First-principles data

LDA+U predicts that a sheet of PuI3 (Cmcm) (2 layers) has an electron affinity (EA) of 5.15 eV.
r2SCAN gives a neutral N vacancy defect (site 2 of 6) in orthorhombic AlInSc4N6 (Pmm2, #25) (48-atom supercell, referenced to the pure elements) a formation energy of 4.34 eV.
BEEF-vdW predicts that the (11-20) surface of RbCaCl3 (R3c) (3.8 Å film) has a theoretical lowest direct bandgap of 4.021 eV.
r2SCAN predicts that GdOCl (P4/nmm) has a net magnetization of 2.33 μB/atom.